Computed values

chalcopyrite ZnGeP2 / r²SCAN / K/G 1.52 / longitudinal sound velocity vL 6.16 km s⁻¹ / vt 3.64 km s⁻¹ / average sound velocity 4.04 km s⁻¹ / Debye temp. 443 K / lower limit of lattice thermal conductivity 1.0 W m⁻¹ K⁻¹ [expt.: Debye temperature 428 K (chalcopyrite, calorimetric, 0 K value, low-temperature specific heat)]
Ra2ZnMoO6 (space group Fm-3m) / r²SCAN / K/G 2.69 / longitudinal sound velocity vL 4.86 km s⁻¹ / vt 2.42 km s⁻¹ / average sound velocity 2.72 km s⁻¹ / Debye temp. 336 K / lower limit of lattice thermal conductivity 0.93 W m⁻¹ K⁻¹
HfRhAs (space group Pnma) / r²SCAN (remark: metallic, and in good metals electrons carry most of the heat) / K/G 2.29 / longitudinal sound velocity vL 5.04 km s⁻¹ / vt 2.65 km s⁻¹ / average sound velocity 2.96 km s⁻¹ / Debye temp. 349 K / lower limit of lattice thermal conductivity 0.90 W m⁻¹ K⁻¹
Y2GeS (space group R-3m) / r²SCAN (remark: metallic, and in good metals electrons carry most of the heat) / K/G 1.56 / longitudinal sound velocity vL 5.28 km s⁻¹ / vt 3.10 km s⁻¹ / average sound velocity 3.44 km s⁻¹ / Debye temp. 357 K / lower limit of lattice thermal conductivity 0.78 W m⁻¹ K⁻¹
Ga2Se5 (space group C2/m) / r²SCAN+rVV10 / K/G 1.49 / longitudinal sound velocity vL 2.98 km s⁻¹ / vt 1.77 km s⁻¹ / average sound velocity 1.96 km s⁻¹ / Debye temp. 200 K / lower limit of lattice thermal conductivity 0.43 W m⁻¹ K⁻¹
AgGeSeS2 (space group C2/m) / r²SCAN+rVV10 (remark: metallic, and in good metals electrons carry most of the heat) / K/G 2.01 / longitudinal sound velocity vL 3.04 km s⁻¹ / vt 1.66 km s⁻¹ / average sound velocity 1.85 km s⁻¹ / Debye temp. 194 K / lower limit of lattice thermal conductivity 0.44 W m⁻¹ K⁻¹
CaNiCuGe2 (space group I-4m2) / r²SCAN (remark: metallic, and in good metals electrons carry most of the heat) / K/G 2.17 / longitudinal sound velocity vL 4.99 km s⁻¹ / vt 2.67 km s⁻¹ / average sound velocity 2.98 km s⁻¹ / Debye temp. 347 K / lower limit of lattice thermal conductivity 0.88 W m⁻¹ K⁻¹
Sn6TeSe3S2 (space group C2/m) / r²SCAN+rVV10 (remark: metallic, and in good metals electrons carry most of the heat) / K/G 1.89 / longitudinal sound velocity vL 3.41 km s⁻¹ / vt 1.90 km s⁻¹ / average sound velocity 2.12 km s⁻¹ / Debye temp. 209 K / lower limit of lattice thermal conductivity 0.44 W m⁻¹ K⁻¹